Simulation summary

[r²SCAN] Fe2CoGe [P4/mmm, No. 123], in the Fe2SiGe lattice: density of states within about 0.2 eV of the Fermi level = 0.761 states/eV per atom, mean Fermi velocity = 3.397 10⁵ m/s, spin polarisation near the Fermi level = -57.38 %, largest spin moment on one atom = 2.442 μB
[SOGGA11] WMoNiAl [F-43m, No. 216], in the TaMoNiAl lattice: density of states within about 0.2 eV of the Fermi level = 0.840 states/eV per atom, mean Fermi velocity = 3.020 10⁵ m/s, largest spin moment on one atom = 0.000 μB
[GGA-PBEsol] IrRhZnAl [F-43m, No. 216]: density of states within about 0.2 eV of the Fermi level = 0.253 states/eV per atom, mean Fermi velocity = 9.040 10⁵ m/s, shear modulus (Hill average) = 110.9 GPa, Young's modulus (Hill average) = 286.0 GPa, elastic constant C11 = 346.5 GPa, elastic constant C12 = 166.2 GPa
[HISS+SOC] VPd2Au [P4/mmm, No. 123], -1.5% [100] uniaxial strain: density of states within about 0.2 eV of the Fermi level = 0.415 states/eV per atom, mean Fermi velocity = 6.645 10⁵ m/s, uniaxial stress, positive in tension = -2.962 GPa
[MS-PBEl] SrCaNi2Zn [Imm2, No. 44]: density of states within about 0.2 eV of the Fermi level = 0.538 states/eV per atom
[optB88-vdW] LuZrTi2P2 [I4mm, No. 107], (001) plane strained biaxially by +1.5%: density of states within about 0.2 eV of the Fermi level = 0.807 states/eV per atom, energy relative to the unstrained cell = 6.803 meV/atom, mean in-plane stress, positive in tension = 3.777 GPa
[LDA (VWN)] WFe3Si2 [P4/mmm, No. 123], -0.75% [100] uniaxial strain: density of states within about 0.2 eV of the Fermi level = 0.558 states/eV per atom
[DFT-LDA] V3Se2 [I4/mmm, No. 139], in the V3Te2 lattice: density of states within about 0.2 eV of the Fermi level = 0.835 states/eV per atom
[revTPSS] Nb2C [P-3m1, No. 164]: density of states within about 0.2 eV of the Fermi level = 0.437 states/eV per atom
[WC] LaRuRhAs2 [I-4m2]: density of states within about 0.2 eV of the Fermi level = 0.558 states/eV per atom
[AM05] WRuCu2 [Ama2] (remark: doubtful): density of states within about 0.2 eV of the Fermi level = 0.668 states/eV per atom
[r2SCAN+rVV10] VHf2S2Se4 [C2], on the lattice of SnHf2S2Se4: density of states within about 0.2 eV of the Fermi level = 0.368 states/eV per atom, spin polarisation near the Fermi level = 71.78 %, largest spin moment on one atom = 1.464 μB
[HSE] InBi [P4/nmm], +0.8% biaxial strain in the (001) plane (remark: doubtful): density of states within about 0.2 eV of the Fermi level = 0.221 states/eV per atom
[r²SCAN] Au2C [P6_3/mmc, No. 194]: density of states within about 0.2 eV of the Fermi level = 0.379 states/eV per atom
[OFR2] Mg3Cu2Ag3 [P-62m, No. 189], in the Mg3Pd2Ag3 lattice: density of states within about 0.2 eV of the Fermi level = 0.323 states/eV per atom
[DFT-LDA] InSbO2 [R-3m]: density of states within about 0.2 eV of the Fermi level = 0.152 states/eV per atom, mean Fermi velocity = 12.44 10⁵ m/s
[WC] WPd3 [I4/mmm, No. 139], ε = +2% along [110], all other strain components zero: density of states within about 0.2 eV of the Fermi level = 0.694 states/eV per atom, mean Fermi velocity = 3.745 10⁵ m/s
[r²SCAN] SrYSi4 [I-4m2]: density of states within about 0.2 eV of the Fermi level = 0.302 states/eV per atom
[r2SCAN+rVV10] YAgAs [P6_3/mmc, No. 194]: density of states within about 0.2 eV of the Fermi level = 0.549 states/eV per atom
[LAK] Ca2CdIn [P4/mmm]: density of states within about 0.2 eV of the Fermi level = 0.497 states/eV per atom, mean Fermi velocity = 6.638 10⁵ m/s
[r²SCAN] ZrAuCu2 [Pmm2, No. 25]: density of states within about 0.2 eV of the Fermi level = 0.494 states/eV per atom, mean Fermi velocity = 5.220 10⁵ m/s, Drude plasma energy (mean over directions) = 5.176 eV, resistivity times mean free path, ρλ (mean over directions) = 10.98 10⁻¹⁶ Ω m²
[DFT-LDA] Ti2Pt3 [C2/m, No. 12]: density of states within about 0.2 eV of the Fermi level = 0.855 states/eV per atom
[HSE] Rh2CuGa [Fm-3m, No. 225], in the Rh2CuSn lattice: density of states within about 0.2 eV of the Fermi level = 0.555 states/eV per atom, mean Fermi velocity = 6.313 10⁵ m/s
[GGA-PBEsol] CuNiZn2 [P4/mmm]: density of states within about 0.2 eV of the Fermi level = 0.431 states/eV per atom, mean Fermi velocity = 6.455 10⁵ m/s, Drude plasma energy (mean over directions) = 7.284 eV, Drude plasma energy (in the basal plane) = 6.960 eV, Drude plasma energy (along c) = 7.893 eV, resistivity times mean free path, ρλ (mean over directions) = 7.133 10⁻¹⁶ Ω m²